Cl2 Cs1 F1 [P4/mmm] by r2SCAN+rVV10 shifted to the HSE06 gap -> Abbe coefficient 20